Crystal & Space group & System & Theory & Remark & Result \\
\hline
Sn$_{4}$Ni$_{2}$Pd & P$\bar{1}$ & - & HSE & - & density of states within about 0.4 eV of the Fermi level 0.304 states/eV per atom \\
RhIn2S4 & Imma & - & HSE & - & density of states within about 0.4 eV of the Fermi level 0.222 states/eV per atom \\
kaliochalcite (KH$_{3}$Cu$_{2}$S$_{2}$O$_{10}$) & - & Li atom occupying a Cu lattice site, 1 of 4 replaced & HSE & doubtful & calculated widest gap near the Fermi level 2.747 eV; calculated gap between filled and empty levels 1.391 eV; net spin moment of the cell 2 μB; largest spin moment on one atom 1.028 μB \\
BiSb$_{2}$GaSe$_{6}$ & Cm & 2D sheet, 1 ML & r2SCAN+rVV10 & doubtful: it includes the strain energy of another functional's geometry & formation energy -0.29 eV/atom \\
Ti5S4 & I4/m & Cl substituting for S, 1 in 12 & GGA-PBEsol & - & substitution energy 1.14 eV \\
BaY2S3 & P-3m1 & Br substituting for S (next to 3 Ba and 3 Y), 16.7% Br & optB88-vdW & - & density of states within about 0.4 eV of the Fermi level 0.447 states/eV per atom \\
AlNb$_{4}$C$_{2}$As & P$\bar{6}$m2 & - & GGA-PBEsol & - & lowest optical phonon at the zone centre (negative if imaginary) 100.3 cm⁻¹ \\
AgFeO$_{2}$ (silver ferrite) & C2/c & - & MS-B86bl & - & largest spin moment on one atom 0.993 μB \\
Pt3Ni7 & Pmm2 & Co substituting for Ni (site 3 of 7), 1 in 28 & GGA-PBEsol & - & density of states within about 0.4 eV of the Fermi level 1.479 states/eV per atom; spin polarisation near the Fermi level -48.54 %; net spin moment of the cell 22.18 μB; largest spin moment on one atom 1.876 μB \\
Cu$_{4}$AgIn$_{3}$Co$_{2}$ & Amm2 & - & GGA-PBEsol & doubtful: the cell and its end members may not have kept one structure & energy of mixing from CoAg2Cu2 and CoIn2Cu2 in the I4/mmm structure -14.53 meV/atom \\
TiHf$_{3}$Ba$_{4}$O$_{12}$ & Amm2 & neutral antisite Hf on the Ba sublattice (site 1 of 2), 40 atoms/cell & GGA-PBEsol & - & mean outward shift of the defect site's first shell of neighbours -0.092 Å; largest shift of a host atom 0.690 Å \\
CuAg$_{6}$ & R$\bar{3}$ & (11$\bar{2}$0) surface plane, 7.5 Å thick film & r2SCAN+rVV10 & - & calculated band gap 0.00 eV \\
Ge$_{2}$Bi$_{2}$S$_{5}$ & P$\bar{3}$m1 & 2D sheet, 1 ML & TPSS & doubtful: it includes the strain energy of another functional's geometry & formation energy -0.32 eV/atom \\
W2Mo7Pt3 & Pm & neutral Pt-on-Mo antisite (site 1 of 4), 24-atom cell & HSE03 & - & density of states within about 0.4 eV of the Fermi level 0.624 states/eV per atom \\
CuPdP$_{2}$O$_{7}$ & C2 & neutral interstitial Kr atom, 33-atom supercell, elemental reference states & MACE-MPA-0 (machine-learned potential) & not the ground state & formation energy 2.71 eV \\
MgSr$_{3}$P & Pm$\bar{3}$m & neutral Sr vacancy defect, 40 atoms/cell & r²SCAN & - & density of states within about 0.4 eV of the Fermi level 0.796 states/eV per atom \\
VMoNb$_{2}$S$_{8}$ & Pmm2 & neutral S vacancy defect (next to 2 Mo and 1 Nb), 24 atoms/cell & HSEsol & - & net spin moment of the cell 4.22 μB; largest spin moment on one atom 1.401 μB \\
ilmenite zinc metastannate & - & Re atom occupying a Zn lattice site, 1 of 8 replaced & HSE & - & substitution energy 3.49 eV \\
Sc2ZrGa2 & P4/mbm & Zn substituting for Ga, 1 in 12 & GGA-PBEsol & - & density of states within about 0.4 eV of the Fermi level 1.057 states/eV per atom \\
PdSr$_{3}$Ba & Pm$\bar{3}$m & Ag atom occupying a Pd lattice site, 25% Ag doping & MS-B86bl & - & density of states within about 0.4 eV of the Fermi level 0.871 states/eV per atom \\
FeTaB$_{4}$ & P6/mmm & (11$\bar{2}$0) surface plane, 9.3 Å thick film & GGA-PBEsol & - & work function 4.91 eV \\
Mn$_{4}$WTi & F$\bar{4}$3m & Zr atom occupying a Ti lattice site, 1 of 4 replaced & MACE-MPA-0 (machine-learned potential) & - & substitution energy 0.56 eV \\
InCdSbSe & R3m & - & HSE & - & electron effective mass 0.05 m_e \\
AlIn$_{4}$P$_{4}$As & I$\bar{4}$m2 & Si atom occupying an Al lattice site, 1 of 5 replaced & rev-vdW-DF2 & doubtful: it includes the strain energy of another functional's geometry & substitution energy 1.83 eV \\